First-principles data

rev-vdW-DF2 gives the reaction TiF2* + H* → TiF* + HF* on N/Ti-terminated TiN(100) (remark: freeing the products takes more than this barrier; a reactant or product has no intact minimum) a Ti-F distance in the transition state (breaking bond) of 2.68 Å, a F-H distance in the transition state (forming bond) of 1.02 Å, a magnitude of the transition state's imaginary frequency (rigid slab) of 55 cm-1, a net Bader charge on the adsorbate in the transition state of 0.53 e and a zero-point correction to the forward barrier of 0.06 eV.